Calculated properties

compound, case, functional, remark, "change in ionisation energy from the bare film (from the bulk band edge, mean of both faces) [eV]"
"freestanding Hf0.5Zr0.5O2 membrane with (201) faces and 8 cation layers, derived from the antipolar orthorhombic Pbca polymorph", "indexing cell: 10.0 × 5.2 × 5.1 Å, cation order: alternating Hf/Zr planes, H2O coverage: 6 per 75 Å² cell on each face", one-shot HSE06 on r²SCAN+rVV10 orbitals and geometries, not checked against measurements; some molecules are loosely bound and turn easily; sensitive to the arrangement of H, 0.40